- Cu2TiSe3 [C2/m, No. 12]: an optimally tuned hybrid with spin-orbit coupling computed band gap 0.8 eV